First-principles data

According to the study of a defect (r2SCAN, against HSE06's band edges), a Co interstitial defect (Coᵢ) in Ba₂Si₅N₈ (Pmn2₁, #31) has a formation energy of the defect with the Fermi level at mid-gap, under growth conditions that favour it of 3.25 eV and an interstitial formation energy at mid-gap (elemental reference) of 3.25 eV.

At the the study of a defect (r2SCAN+rVV10, against HSE06's band edges) level, a Li interstitial defect (Liᵢ) in MgZn₂Te₃ (Cc, #9) shows a formation energy of the defect with the Fermi level at mid-gap, under growth conditions that favour it of 0.69 eV and an interstitial formation energy at mid-gap (elemental reference) of -0.55 eV.

According to the study of a defect (r2SCAN, against HSE06's band edges), K replacing Cd (KCd) in Cu₂CdGeTeS₃ (Cm, #8) has a formation energy of the defect with the Fermi level at mid-gap, under growth conditions that favour it of 1.39 eV and a ΔHf of the defect at EF = E_VBM + Eg/2 on its energetically preferred site, in its most favorable growth limit of 1.39 eV.

At the the study of a defect (r2SCAN, against HSE06's band edges) level, a Mg interstitial defect (Mgᵢ) in LaBiO₃ (R3c, #161) shows a formation energy of the defect with the Fermi level at mid-gap, under growth conditions that favour it of 3.04 eV and an interstitial formation energy at mid-gap (elemental reference) of -0.59 eV.

According to the study of a defect (r2SCAN+rVV10, against HSE06's band edges), Ni replacing Al (NiAl) in AgMg₂AlTe₄ (I-42m, #121) has a formation energy of the defect with the Fermi level at mid-gap, under growth conditions that favour it of 1.06 eV.

At the the study of a defect (r2SCAN, against HSE06's band edges, with one trapped carrier's self-interaction removed) level, Ge replacing P (GeP) in ZnAlPSe (R3m, #160) shows a formation energy of the defect with the Fermi level at mid-gap, under growth conditions that favour it of 0.78 eV.

At the the study of a defect (r2SCAN, against HSE06's band edges, with one trapped carrier's self-interaction removed) level, Li on Zn's site in Zn2SiO4 (Pbca) shows a formation energy of the defect with the Fermi level at mid-gap, under growth conditions that favour it of 0.92 eV.

According to the study of a defect (r2SCAN, against HSE06's band edges, with one trapped carrier's self-interaction removed), a Zr antisite on the Pb site (ZrPb) in ordered PbZr₀.₇₅Ti₀.₂₅O₃ (I4mm, #107) has a formation energy of the defect with the Fermi level at mid-gap, under growth conditions that favour it of 0.14 eV.

According to the study of a defect (r2SCAN, against HSE06's band edges), Cd on Ga's site in zinc-blende GaSb (F-43m) has a formation energy of the defect with the Fermi level at mid-gap, under growth conditions that favour it of 0.23 eV.

According to the study of a defect (r2SCAN, against HSE06's band edges, with one trapped carrier's self-interaction removed), Zr replacing Ti (ZrTi) in β-dialuminium titanium pentaoxide (Cmcm, #63) has a formation energy of the defect with the Fermi level at mid-gap, under growth conditions that favour it of 0.82 eV and a ΔHf of the defect at EF = E_VBM + Eg/2 on its energetically preferred site, in its most favorable growth limit of 0.82 eV.

At the the study of a defect (r2SCAN, against HSE06's band edges) level, a Li interstitial defect (Liᵢ) in Lu₂O₂(O₂) (C2/m, #12) shows a formation energy of the defect with the Fermi level at mid-gap, under growth conditions that favour it of 1.44 eV and an interstitial formation energy at mid-gap (elemental reference) of -1.64 eV.

At the the study of a defect (r2SCAN, against HSE06's band edges) level, P replacing Si (PSi) in quartz (silicon(IV) oxide) (P3₂21, #154) shows a formation energy of the defect with the Fermi level at mid-gap, under growth conditions that favour it of 0.21 eV.

At the the study of a defect (r2SCAN, against HSE06's band edges) level, an Al interstitial defect (Alᵢ) in corundum-type Mg₄Nb₂O₉ shows a formation energy of the defect with the Fermi level at mid-gap, under growth conditions that favour it of -0.95 eV and an interstitial formation energy at mid-gap (elemental reference) of -3.43 eV.

At the the study of a defect (r2SCAN+rVV10, against HSE06's band edges) level, Cr replacing Sn (CrSn) in ordered CdSn₀.₅Si₀.₅As₂ (I-4, #82) shows a formation energy of the defect with the Fermi level at mid-gap, under growth conditions that favour it of 1.26 eV and a ΔHf of the defect at EF = E_VBM + Eg/2 on its energetically preferred site, in its most favorable growth limit of 1.26 eV.

At the the study of a defect (r2SCAN, against HSE06's band edges, with one trapped carrier's self-interaction removed) level, a Li interstitial defect (Liᵢ) in ordered MgGe₀.₅Si₀.₅N₂ (Pmn2₁, #31) shows a formation energy of the defect with the Fermi level at mid-gap, under growth conditions that favour it of 1.15 eV and an interstitial formation energy at mid-gap (elemental reference) of 0.57 eV.

At the the study of a defect (r2SCAN, against HSE06's band edges) level, In replacing Si (InSi) in zinc-blende Ge₀.₅Si₀.₅ shows a formation energy of the defect with the Fermi level at mid-gap, under growth conditions that favour it of 0.75 eV.

At the the study of a defect (r2SCAN, against HSE06's band edges) level, F replacing N (FN) in sinoite (disilicon dinitride oxide) shows a formation energy of the defect with the Fermi level at mid-gap, under growth conditions that favour it of 3.83 eV.

At the the study of a defect (r2SCAN+rVV10, against HSE06's band edges) level, Ge replacing Te (GeTe) in TeSe₃O (P1, #1) shows a formation energy of the defect with the Fermi level at mid-gap, under growth conditions that favour it of 1.57 eV.

At the the study of a defect (r2SCAN, against HSE06's band edges) level, a Co interstitial defect (Coᵢ) in t-zirconium(IV) oxide shows a formation energy of the defect with the Fermi level at mid-gap, under growth conditions that favour it of 2.14 eV and an interstitial formation energy at mid-gap (elemental reference) of 2.14 eV.

According to the study of a defect (r2SCAN, against HSE06's band edges), a Ni interstitial defect (Niᵢ) in low clinoenstatite magnesium metasilicate has a formation energy of the defect with the Fermi level at mid-gap, under growth conditions that favour it of 3.20 eV and an interstitial formation energy at mid-gap (elemental reference) of 3.20 eV.

At the the study of a defect (r2SCAN, against HSE06's band edges) level, a Co interstitial defect (Coᵢ) in Ag₂ZnIn₂S₅ (Cm, #8) shows a formation energy of the defect with the Fermi level at mid-gap, under growth conditions that favour it of 1.53 eV and an interstitial formation energy at mid-gap (elemental reference) of 1.19 eV.

At the the study of a defect (r2SCAN+rVV10, against HSE06's band edges) level, interstitial F in CdSb2 (I4122) shows a formation energy of the defect with the Fermi level at mid-gap, under growth conditions that favour it of 0.70 eV and an interstitial formation energy at mid-gap (elemental reference) of -3.01 eV.

According to the study of a defect (r2SCAN+rVV10, against HSE06's band edges), a H interstitial defect (Hᵢ) in Sn₅Se₄ (P2₁/c, #14) has a formation energy of the defect with the Fermi level at mid-gap, under growth conditions that favour it of 1.11 eV.

At the the study of a defect (r2SCAN+rVV10, against HSE06's band edges) level, vanadium replacing Si in silicon(IV) selenide (Ibam, #72) shows a formation energy of the defect with the Fermi level at mid-gap, under growth conditions that favour it of 0.77 eV.